Computed values

α-cristobalite SiO2(101) surface with 4.9 single silanol groups/nm², reaction O-Zr(NEtMe)3* + NH2 → O-Zr(NEtMe)2(NMeCHMe)* + NH3 (hydrogen abstraction by a radical; following O-H* + Zr(NEtMe)4 → O-Zr(NEtMe)3* + HNEtMe; the grafted Zr is bonded to one O and one OH of the surface), cell area 1.63 nm² by HSE06-D3(BJ)//r²SCAN+rVV10 (remark: the saddle may be that of another motion) => theoretical transition-state bandgap of the thin slab with surface states included 2.55 eV
Si(111), with one H on each top Si atom, etch step (*Si)GeH(OH)2 + H(g) → *Si• + GeH2(OH)2(g) (H• breaking the last Ge-Si back bond, from the Ge side), 1.15 nm² cell by HSE06-D3(BJ)//r²SCAN+rVV10 (remark: its k-points omit Γ, so the gap may be too wide) => theoretical initial thin-slab band gap including surface states 1.85 eV, slab HOMO energy vs. vacuum before the reaction step -5.38 eV, energy of the lowest unoccupied state of the initial slab, referenced to vacuum -3.52 eV, theoretical HOMO–LUMO gap of the thin slab after the step (including surface states, any gaseous product removed) 1.50 eV, highest occupied energy level of the slab relative to vacuum after the reaction step and removal of any gaseous product -5.30 eV, slab LUMO energy vs. vacuum after reaction, with any gas-phase product removed -3.80 eV
bare Si0.5Ge0.5(100), with buckled dimers (p(2×2)), etch step COF2(g) → COF (on 1 Ge and 1 Si) + F (on 1 Si) (COF2 breaking its C-F bond), 1.22 nm² cell by HSE06-D3(BJ)//r²SCAN+rVV10 (remark: its k-points omit Γ, so the gap may be too wide; one random arrangement of the alloy; the saddle covers only a later part of the step) => theoretical transition-state bandgap of the thin slab with surface states 1.04 eV